Formula & Symmetry & Case & Theory & Remark & Result \\
\hline
Mo1 Te2 & - & isolated sheet, two layers, turned 180°, Te over a hollow & HSE06@PBE & - & CBM depth below vacuum 3.5 eV \\
AgGaSeS & I212121 & 1 + 1 superlattice & PBEsol & - & average volume per atom 23 Å³ per atom \\
C1 Cr2 N3 Ti2 & Cmmm & 1 + 1 superlattice & revTPSS & - & density of states N(E) averaged over approximately EF ± 0.4 eV 0.506 states/eV per atom; spin polarisation near the Fermi level 23.82 %; highest spin magnetic moment among all atomic sites 1.843 μ_B \\
ordered PdGe0.5Si0.5 & Pmc21 & - & r²SCAN & - & density of states N(E) averaged over approximately EF ± 0.4 eV 0.254 states/eV per atom \\
Li4 O6 Se1 Te1 & P1 & 1 + 1 superlattice & SevenNet-0 (machine-learned potential) & - & formation enthalpy -1.6 eV per atom \\
S1 Se1 W1 & - & isolated sheet, two layers, parallel, S over W & HSE06 & - & calculated band gap 1.6 eV \\
ordered Ba0.5Sr0.5ZnNF & P21/m & 2 + 2 superlattice & PBE & - & electron effective mass 0.29 m_e \\
ordered InI0.5Br0.5 & Amm2 & 1 + 1 superlattice & PBEsol & - & hole effective mass (harmonic mean over directions) 0.218 m_e; polycrystalline shear modulus in the Voigt-Reuss-Hill approximation 9.70 GPa; Hill Young's modulus EH 25.15 GPa; maximum zone-centre phonon frequency ω_max of the modelled cell 95.36 cm-1; Hill-averaged Poisson ratio 0.296; longitudinal sound speed in the polycrystalline material 2.455 km s⁻¹ \\
Br2 Cd1 & - & isolated sheet, two layers, parallel, Br over Cd & LDA & - & CBM depth below vacuum 4.3 eV \\
ordered CdS0.5Se0.5 & P3m1 & - & mBJ & - & calculated band gap 2.2 eV \\
Pt2NiPdSi2 & P-4m2 & 1 + 1 superlattice & PBEsol & - & formation enthalpy -0.6 eV per atom \\
CuAu-ordered GaSb0.5As0.5 & P-4m2 & 1 + 1 superlattice & PET-MAD-S 1.6 (machine-learned potential) & - & bulk modulus 56 GPa \\
Co2 Cu1 Ni1 & P2/m & - & PBEsol & - & average volume per atom 11 Å³ per atom \\
Ge2 Pb1 Si1 & R3m & - & PBE & - & density of states N(E) averaged over approximately EF ± 0.4 eV 0.164 states/eV per atom \\
Al3 As4 Ga3 P2 & P-4m2 & 1 + 1 superlattice & PBE & - & crystal density 3.977 g/cm³; mean NN distance 2.439 angstrom; lattice parameter a 4.007 angstrom; lattice constant c 16.95 angstrom; average distance between Al and its 4 nearest neighbours 2.446 angstrom; average distance between Ga and its 4 nearest neighbours 2.457 angstrom \\
Fe3 Mn1 Ni2 Pt2 & Amm2 & - & LAK & - & total magnetic moment per atom 1.9 Bohr magnetons per atom \\
Hf1 N2 Sc1 & P4/mmm & 1 + 1 superlattice & r²SCAN & - & density of states N(E) averaged over approximately EF ± 0.4 eV 0.206 states/eV per atom \\
S2 Ta1 & - & isolated sheet & PET-OMat-S (machine-learned potential) & doubtful: it includes the strain energy of another functional's geometry & formation enthalpy -1.0 eV per atom \\
Se2 Sn1 & - & isolated sheet & r2SCAN+D3(BJ) & - & formation enthalpy -0.4 eV per atom \\
ordered Mg0.5Zn0.5Sn0.5Si0.5O3 & R3 & 1 + 1 superlattice & MACE-MPA-0 (machine-learned potential) & - & polycrystalline shear modulus in the Voigt-Reuss-Hill approximation 100.8 GPa; Hill Young's modulus EH 258.1 GPa; elastic constant C11 353.2 GPa; elastic constant C12 135.3 GPa; elastic constant C13 123.2 GPa; elastic constant C33 294.7 GPa \\
Se2 Ti1 & - & isolated sheet, two layers, turned 180°, Se over Se & optB88-vdW & - & density of states N(E) averaged over approximately EF ± 0.2 eV 0.211 states/eV per atom; interlayer binding energy of the bilayer 0.263 J/m2 \\
Ge1 In3 Mg3 Si1 & Pm & 1 + 1 superlattice & PET-MAD-S 1.6 (machine-learned potential) & - & polycrystalline shear modulus in the Voigt-Reuss-Hill approximation 12.32 GPa; Hill Young's modulus EH 33.11 GPa; maximum zone-centre phonon frequency ω_max of the modelled cell 287.4 cm-1 \\
ordered In0.5Ga0.5Te & - & isolated sheet, two layers, parallel, Te over a hollow & PBE+D3(BJ) & - & calculated direct band gap 0.947 eV \\
Ti2CuRuNi2Al2 & P4mm & 2 + 2 superlattice & WC & - & average volume per atom 13 Å³ per atom \\